Simulation summary

| formula | symmetry | functional | ΔH_f [eV atom⁻¹] |
|---|---|---|---|
| LiNbFeGe | F-43m | r²SCAN | -0.23 |
| CsUO₃F | P2₁/m | r²SCAN | -3.17 |
| InSn₃Cl₇ | C2/m | r2SCAN+rVV10 | -1.10 |
| Mg₂NiPt₉ | P4/mmm | r²SCAN | -0.45 |
| double perovskite cesium sodium scandium chloride | Fm3̄m | r2SCAN+rVV10 | -2.48 |
| C₁₄H₂₈CdN₂O₁₂S₂ | P1̄ | r2SCAN+rVV10 | -0.60 |
| PrSn2 | Cmmm | r²SCAN | -0.68 |
| Bi₂CoPd₃O₈ | P1̄ | r2SCAN+U | -1.05 |
| Mg3Au2Bi | P4/mmm | r²SCAN | -0.43 |
| RbAuPo | Pmma | r2SCAN+rVV10 | -0.61 |
| CrB-type ThPt | - | r²SCAN | -1.31 |
| Y₂BiNpO₈ | Cmmm | r²SCAN | -2.88 |